Calculated properties

dried amorphous SiO2, with strained, exposed Si and 1.4 free OH per nm², reaction SiH3Me → SiH2Me* + H* (opening one of the surface's Si-O bonds; SiH3Me = methylsilane), 1.45 nm² cell, gas at 10 Pa | transition-state theory on rev-vdW-DF2//r2SCAN+rVV10 (remark: this method missed its lab check on sticking probabilities; one patch of a glass that a learned potential made; the slab has a lower form) | Arrhenius activation energy of the reaction from the adsorbed state (250 °C) 0.30 eV | log10 of the rate constant of the reaction from the adsorbed state in s⁻¹ (250 °C) 7.9 | log10 of the reverse rate constant in s⁻¹ (250 °C) -1.6 | log10 of the forward rate per site in s⁻¹, ignoring the reverse reaction (250 °C) -0.1
amorphous Si3N4 with 4.3×10¹⁴ cm⁻² NH2 and 4.3×10¹⁴ cm⁻² NH, reaction benzaldehyde → C7H6O* (in which the surface's Si-N bond parts), 1.16 nm² cell, gas at 10 Pa | transition-state theory on r2SCAN+rVV10 (remark: this method missed its lab check on sticking probabilities; its edge-sharing tetrahedra may be unusually reactive; one patch of a glass that a learned potential made; the slab has a lower form) | Arrhenius activation energy of the reaction from the adsorbed state (250 °C) 1.17 eV | log10 of the prefactor of the reaction from the adsorbed state in s⁻¹ (250 °C) 11.1 | log10 of the rate constant of the reaction from the adsorbed state in s⁻¹ (250 °C) -0.2 | log10 of the reverse rate constant in s⁻¹ (250 °C) -2.7 | log10 of the forward rate per site in s⁻¹, ignoring the reverse reaction (250 °C) -6.1
amorphous Al2O3 with 7.2 OH/nm², reaction [C4H9O3P]H* + Hf(NMe2)4 → [C4H9O3P]Hf(NMe2)3* + HNMe2 (Hf(NMe2)4 = tetrakis(dimethylamido)hafnium) at a full inhibitor layer of butylphosphonic acid (bound by BuPO3H2 + OH* → PC4H10O3* + H2O; 5.4 per nm²), 1.11 nm² cell, gas at 10 Pa | transition-state theory on rev-vdW-DF2//r2SCAN+rVV10 (remark: not checked against measurements; from a constrained structure, not a true saddle; one patch of a glass that a learned potential made; the reference layer relaxed to a lower form; the slab has a lower form; the top may be a constrained point on the way into the layer; with estimated vibrations) | Arrhenius activation energy of the reaction from the adsorbed state (250 °C) 1.13 eV | log10 of the rate constant of the reaction from the adsorbed state in s⁻¹ (250 °C) -1.0 | log10 of the reaction probability per collision (250 °C) -15.4
F-terminated TiN(111) (a full F monolayer on the sites of the next N layer), reaction Mo(CO)6 → Mo(CO)5* + CO, 0.93 nm² cell, gas at 10 Pa | transition-state theory on optB88-vdW//r2SCAN+rVV10 (remark: r2SCAN+rVV10 missed its lab check on sticking probabilities; the saddle may be that of another motion) | Arrhenius activation energy of the reaction from the adsorbed state (250 °C) 1.50 eV | log10 of the rate constant of the reaction from the adsorbed state in s⁻¹ (250 °C) -0.5 | log10 of the reverse rate constant in s⁻¹ (250 °C) 8.2 | log10 of the reaction probability per collision (250 °C) -13.4
clean Ru(0001) surface, reaction AlMe2(OiPr) → AlMe(OiPr)* + Me* (AlMe2(OiPr) = isopropoxodimethylaluminium) at a full inhibitor layer of acetylacetone (enol) (bound by Hacac → C5H7O2* + ½ H2; 2.5 per nm²), less one molecule per cell,, 1.57 nm² cell, gas at 10 Pa | transition-state theory on r2SCAN+rVV10 (remark: not checked against measurements; with estimated vibrations) | Arrhenius activation energy of the reaction from the adsorbed state (250 °C) 0.19 eV | log10 of the prefactor of the reaction from the adsorbed state in s⁻¹ (250 °C) 13.1 | log10 of the rate constant of the reaction from the adsorbed state in s⁻¹ (250 °C) 11.2 | log10 of the reaction probability per collision (250 °C) 0.0
amorphous HfO2 with 6.7 OH per nm², reaction Hf(NMe2)4 → HfC8H24N4(H)* (in which the surface's O-H bond parts, with what it took from the surface in brackets; Hf(NMe2)4 = tetrakis(dimethylamido)hafnium) at a full inhibitor layer of 1,2,4-triazole (bound by triazole + OH* → C2H2N3* + H2O; 4.2 per nm²), 1.19 nm² cell, gas at 10 Pa | transition-state theory on ωB97M-V//r2SCAN+rVV10 (remark: not checked against measurements; one patch of a glass that a learned potential made; with estimated vibrations) | Arrhenius activation energy of the reaction from the adsorbed state (250 °C) 0.56 eV | log10 of the rate constant of the reaction from the adsorbed state in s⁻¹ (250 °C) 7.7 | log10 of the reverse rate constant in s⁻¹ (250 °C) 4.1 | log10 of the forward rate per site in s⁻¹, ignoring the reverse reaction (250 °C) 3.3
clean W(110) surface, reaction Mo(CO)6 → Mo(CO)5* + CO* at a full inhibitor layer of pyrrole (bound by pyrrole → C4H4N* + ½ H2; 4.7 per nm²), 1.48 nm² cell, gas at 10 Pa | transition-state theory on rev-vdW-DF2//r2SCAN+rVV10 (remark: not checked against measurements; an unconfirmed saddle; the inhibitors move aside, over an unknown barrier; with estimated vibrations) | Arrhenius activation energy of the reaction from the adsorbed state (250 °C) 1.66 eV | log10 of the rate constant of the reaction from the adsorbed state in s⁻¹ (250 °C) -6.0 | log10 of the reverse rate constant in s⁻¹ (250 °C) -3.5 | log10 of the reaction probability per collision (250 °C) -18.2
clean Cu(111) surface, reaction HfCl4 → HfCl3* + Cl* at a full inhibitor layer of (dimethylamino)dimethyl(octyl)silane (bound by SiMe2(nOct)(NMe2) → SiC12H28N* + ½ H2; 1.3 per nm²), 1.48 nm² cell, gas at 10 Pa | transition-state theory on rev-vdW-DF2//r2SCAN+rVV10 (remark: not checked against measurements; from a constrained structure, not a true saddle; the inhibitors move aside, over an unknown barrier; the top may be a constrained point on the way into the layer; with estimated vibrations) | Arrhenius activation energy of the reaction from the adsorbed state (250 °C) 0.77 eV | log10 of the rate constant of the reaction from the adsorbed state in s⁻¹ (250 °C) 4.7 | log10 of the reverse rate constant in s⁻¹ (250 °C) 3.3 | log10 of the forward rate per site in s⁻¹, ignoring the reverse reaction (250 °C) -5.2